DFT results

crystal, space group, functional, shear modulus [GPa], Young's modulus [GPa]
ZrTaP, Pnma, r2SCAN, 110, 276
In₂GaSb₃, I4̄m2, r²SCAN+rVV10, 25, 65